| crystal | symmetry | functional | orientationally averaged effective hole mass (harmonic average) [mₑ] | Be<sub>2</sub>Ge<sub>2</sub>PAs<sub>3</sub>–Be<sub>2</sub>Ge<sub>2</sub>PSb<sub>3</sub> mixing energy (C2 endmembers as reference) [meV per atom] |
|---|---|---|---|---|
| Be<sub>2</sub>Ge<sub>2</sub>PSbAs<sub>2</sub> | C2 | HSE06 | 0.183 | 12.11 |